Nb₂AlSiAs₂ [P4̄m2, No. 115], spin-orbit: if heavy by r²SCAN -> ρ(300 K) for 8 nm × 8 nm wire (r2SCAN, SOC-corrected where applicable) 43.4 μΩ·cm
CaZnSnP2 [P63mc], (0001) surface by r²SCAN+rVV10 -> surface energy per unit area 0.48 J/m²
gallium aluminum sulfide GaAl₃S₆ [Pc, No. 7] by HSE06 -> theoretical VBM–CBM gap 3.64 eV
zinc scandium nitride ZnSc₂₆N₂₇ [Fm3̄m, No. 225] by r²SCAN -> shear modulus 156 GPa, modulus of elasticity 375 GPa
RhAsSe [Pmn2₁, No. 31] by r²SCAN+rVV10, with independent particles -> imaginary part of the film's refractive index at 365 nm 2.90, real part of the film's complex refractive index at 365 nm 3.51
Mg-Ir-Al compound Mg₃Ir₄Al [Im3̄m, No. 229], (2 1 1) surface by PBEsol -> surface energy per unit area 2.25 J/m²
lithium zinc gallium oxide LiZnGaO₃ [Cmc2₁, No. 36] by HSE06 -> magnetic moment per atom 0.00 μB/atom
Ga2AlN3 [P3m1], temperature: 300 by Boltzmann equation in r²SCAN -> average κL (r2SCAN, 300 K) 127.3 W/(m K), ⟨Γ/ω⟩ (phonon BTE, r2SCAN, 300 K) 0.18 %
gadolinium scandium oxide Gd₃ScO₆ [Cmc2₁, No. 36] by HSE06, on the structure from r²SCAN, of the electrons alone, at long wavelengths -> optical birefringence 0.045, refractive index (RI) 1.990
ZrSnGe₂Se₆ [P312, No. 149], start: r²SCAN, carriers: holes by G0W0@r²SCAN -> G₀W₀ quasiparticle hole mass in the direction of smallest mass 0.44 m_e, mh* (G0W0, heaviest direction) 0.86 m_e, assured hole density-of-states effective mass (G0W0) 1.96 m_e, G0W0 Fermi surface complexity factor for holes 7.2, assured hole complexity factor (G0W0) 7.2
titanium tungsten arsenide TiWAs₂ [P6̄m2, No. 187] by PBEsol -> volume 16.0 Å^3/atom
calcium mercury selenide Ca₂HgSe₃ [P3̄m1, No. 164] by r²SCAN+rVV10 -> E_f -1.54 eV per atom
HfAlCN [P3m1, No. 156] by r²SCAN -> theoretical VBM–CBM gap 1.15 eV
Rb₃Ba₂W₂O₈(AsO₄) [P2₁, No. 4] by r²SCAN0 -> magnetic moment per atom 0.00 μB/atom
K2Cu3(SeO3)4 [P-1], temperature: 300 by Boltzmann equation in r²SCAN+U -> average phonon linewidth-to-frequency ratio at 300 K from the Boltzmann transport equation with r2SCAN+U 5.30 %, coherence fraction κC/κL at 300 K (r2SCAN+U, BTE) 29.00 %
barium hafnium telluride BaHfTe₃ [Pnma, No. 62], gap: HSE06, wavelength: 248, thickness: 500 by an independent-particle absorption spectrum (r²SCAN+rVV10, shifted to HSE06's gap) -> theoretical absorption onset relative to the band gap 0.00 eV, refractive index at 248 nm 2.68, optical birefringence at 248 nm 0.345
magnesium beryllium telluride Mg₃BeTe₄ [P4̄3m, No. 215], temperature: 300 by r²SCAN+rVV10 -> c-axis lattice thermal conductivity at 300 K from the Boltzmann transport equation with r2SCAN 13.45 W/(m K)
orthorhombic Sb2Se3 [Pnma] by r²SCAN+rVV10 -> density 5.74 g/cm3, energy above the lowest-energy combination of other phases -51 meV atom⁻¹, cohesive energy of the solid 3.03 eV per atom [experimental value: density 5.81 g/cm³ (orthorhombic), cohesive energy 2.82 eV per atom (heats of formation)]
CsKHfMoN₄(1 1 1) [P2₁3, No. 198] by r²SCAN (remark: may be polar) -> surface energy per unit area 1.13 J/m²
Ba-Pd compound BaPd₅ [P6/mmm, No. 191], (213̄1) surface by r²SCAN -> work function φ 3.90 eV
magnesium titanium nitride Mg₄Ti₅N₉ [C2/m, No. 12] by r²SCAN -> smallest principal plasma frequency 2.05 eV, highest Drude plasma frequency along any direction 3.37 eV, ωp (E ∥ a) 2.14 eV, ωp,b 3.37 eV, plasma frequency ωp along c 2.21 eV, root mean square Fermi velocity 4.16 10⁵ m/s
calcium gold nitride Ca₃AuN [R3̄c, No. 167] by r²SCAN -> E_f -0.85 eV per atom
Li-Ba-Ir compound Li₂BaIr [Cmcm, No. 63] by optB86b-vdW -> theoretical VBM–CBM gap 0.00 eV
tin tantalum oxide Sn₃Ta₂O₆ [P6₃/mcm, No. 193] by r²SCAN+rVV10 -> lowest plasma energy ħω_p over all polarisations 2.23 eV, ratio of the second-largest to the largest principal plasma energy 1, solar absorptance αs (flat surface) 36 %, T_vis (daylight, 10 nm thick film) 65 %, plasmonic FOM (−Re ε/Im ε) at 633 nm 2.17, reflectivity at 633 nm 62 %
delta-Ga₂O₃, temperature: 300, bands: hse06, carriers: electrons, doping: 19 by perturbation theory (r²SCAN) -> ε∞ (AMSET input) 3.9
Sr₂MgTeO₆ [R3̄, No. 148] by r²SCAN -> magnetic moment per atom 0.00 μB/atom
YTh₃C₂As₂ [R3̄m, No. 166] by PBEsol -> shear modulus 68 GPa, modulus of elasticity 173 GPa
Bi3SbS6 [P21] by HSE06 -> theoretical smallest direct gap 1.59 eV
titanium tungsten oxide Ti₅WO₁₃ [P2₁/c, No. 14] by HSE06 -> theoretical VBM–CBM gap 3.65 eV
osmium iridium aluminum germanide OsIr₂Al₂Ge₅ [I4/mmm, No. 139], (1 1 0) surface by r²SCAN -> work function φ 4.64 eV
hafnium tantalum nitride Hf₆TaN₈ [Fm3̄m, No. 225] by r²SCAN -> r2SCAN logarithmically averaged phonon energy ħω_log 21.6 meV, intrinsic London penetration depth calculated with r²SCAN 51 nm, intrinsic coherence length ξ0 from r²SCAN 46 nm, superconducting gap variation over the Fermi surface (r2SCAN) 27 %, twice the first moment of the Eliashberg function α²F(ω) in r2SCAN 1201 meV²
Ta4ReSi3 [I4/mcm] by r²SCAN -> volume 15.3 Å^3/atom